When an ordered monolayer of the amine C4H11N (R-NH2 → RNH2*, R = butyl) on bare tetragonal SrTiO3(001), SrO-ended (Γ = 3.3 molecules nm⁻², 1/cell) is calculated with rev-vdW-DF2 (remark: this kind of calculation missed its lab check; such tilts were far too large), the tilt of the tails from the surface normal is 93 degrees.